Computed values

4H-SiC in P63mc, Zn on Si's site, 4H polytype, charge -1, spin 1/2, on the hexagonal site of Si, about Cs symmetry, nucleus: C with 3 Si at 1.82 to 1.83 Å and 1 Zn at 2.00 Å, 3.35 Å from the atom with the most spin, mean of 2 alike
functional: DD-PBE0 on HSE06 geometries
isotropic ¹³C hyperfine coupling constant: 6.32 MHz
dipolar part of the ¹³C hyperfine interaction, (A∥ − A_iso)/2: 7.38 MHz
spin density integrated over the atom's Voronoi cell: 0.071 electrons

diamond (carbon), NV center (N_{C}–V_{C}), charge -1, spin 1, about C3v symmetry, nucleus: C with 4 C at 1.50 to 1.56 Å, 1.5 Å from the atom with the most spin, mean of 6 alike
functional: r²SCAN on HSE06 geometries
remark: in a test radical the isotropic part was over 25% off the all-electron value
isotropic ¹³C hyperfine coupling constant: -7.15 MHz
dipolar part of the ¹³C hyperfine interaction, (A∥ − A_iso)/2: 1.06 MHz